Calculated properties

ωB97X-D3(BJ) run on formation of RhH(CH2CHCH2)(CH3O)(CO)2 from Rh(CH2CHCH2)(CO)2 and CH3OH by gas-phase oxidative addition (remark: the path may end in a higher isomer of the product) finished: Hirshfeld partial charge on Rh in the reaction product = 0.36 e